Simulation summary

CuPt-ordered InAs0.5Sb0.5 [#160], Ge-for-Sb substitution, substitution level 1/7 by DFT (PBEsol) → energy of substitution 0.61 eV
titanium tantalum silicide TiTaSi2 [#71], As-for-Si substitution, ε_biaxial = +1%, strain plane (010) in the ordered-cell basis, doping level 1/16 by DFT (PBEsol) (remark: doubtful: it includes the strain energy of another functional's geometry) → energy of substitution 0.24 eV
Pt3S2Se4 [#164], Bi-for-Pt substitution (next to 6 Se), substitution level 1/12 by PET-MAD-S 1.6 (machine-learned potential) (remark: doubtful: it includes the strain energy of another functional's geometry) → energy of substitution 1.31 eV
Li4Br3Cl [Pm-3m], S substituting for Br, 1 in 12 by MACE-MPA-0 (machine-learned potential) → energy of substitution 2.06 eV
ordered InAs0.75P0.25 [#215], Si-for-As substitution, substitution level 1/12 by DFT (PBE) (remark: doubtful) → energy of substitution 1.47 eV
Sn2GeSSe5, Bi substituting for Sn (next to 2 S and 4 Se) in a sheet, 1 in 6 by PET-OMat-S+D3(BJ) (machine-learned potential) → energy of substitution 0.95 eV
B1 sodium fluoride, Zn-for-Na substitution, substitution level 1/16 by MACE-MPA-0 (machine-learned potential) → energy of substitution 1.80 eV
As2Li2Mg3S [#123], Ge-for-As substitution, substitution level 1/8 by AM05 (remark: doubtful: it includes the strain energy of another functional's geometry) → energy of substitution 1.43 eV
RbAu3Se2 [P-3m1], Sb substituting for Se, 1 in 12 by MACE-MPA-0 (machine-learned potential) → energy of substitution 0.99 eV
hafnium zirconium titanium nitride HfZrTiN3 [#156], Sn-for-Hf substitution, substitution level 1/4 by optB88-vdW (remark: doubtful: it includes the strain energy of another functional's geometry) → energy of substitution 7.22 eV
Ge2SiC [P3m1], Sb substituting for Ge (next to 1 C), 1 in 18 by LAK (remark: doubtful: it includes the strain energy of another functional's geometry) → energy of substitution 1.65 eV
NaCl-type aluminum arsenide, Si-for-Al substitution, substitution level 1/16 by DFT-LDA (remark: doubtful: it includes the strain energy of another functional's geometry) → energy of substitution 0.79 eV
C15 ZrV2 [Fd-3m], Sc substituting for Zr, 1 in 8 by r2SCAN meta-GGA → energy of substitution 0.65 eV
CSi6Sn [#1], Mg-for-Sn substitution, substitution level 1/4 by DFT (PBE) (remark: doubtful: it includes the strain energy of another functional's geometry) → energy of substitution -0.26 eV
hafnium titanium oxide HfTi2O6 [#5], Zr-for-Hf substitution, substitution level 1/4 by PET-OMAD-S (machine-learned potential) → energy of substitution 0.24 eV
cubic perovskite potassium trifluorozincate [#221], Ag-for-Zn substitution, substitution level 1/8 by DFT (PBE) → energy of substitution 4.01 eV
WPt2 [Immm], Ta substituting for W, 1 in 9 by optB88-vdW (remark: doubtful: it includes the strain energy of another functional's geometry) → energy of substitution -1.41 eV
L12 Co3Nb [#221], Ta-for-Nb substitution, substitution level 1/8 by DFT (PBE) (remark: doubtful: it includes the strain energy of another functional's geometry) → energy of substitution -0.21 eV
PdIn intermetallic [#166], Cd-for-In substitution, substitution level 1/16 by WC (remark: doubtful: it includes the strain energy of another functional's geometry) → energy of substitution -0.10 eV
AlAsGaSb [#160], Se-for-As substitution, ε_biaxial = +2%, strain plane (0001) in the ordered-cell basis, doping level 1/7 by PW91 → energy of substitution 0.28 eV
PtSe [P42/mmc], Sb substituting for Se, 1 in 16 by DFT-LDA (remark: doubtful: it includes the strain energy of another functional's geometry) → energy of substitution 0.98 eV
stannite Cu2HgSiTe4 [I-42m], Ga substituting for Si, 1 in 4 by PET-OMAD-S (machine-learned potential) → energy of substitution -0.69 eV
Hf2CN [P-1], Ti substituting for Hf (next to 2 C and 4 N), 1 in 16 by DFT-LDA (remark: doubtful: it includes the strain energy of another functional's geometry) → energy of substitution 0.44 eV
ordered In0.5Al0.5N [#156], Pb-for-In substitution (site 3 of 3), substitution level 1/9 by DFT-LDA (remark: doubtful: it includes the strain energy of another functional's geometry) → energy of substitution 2.61 eV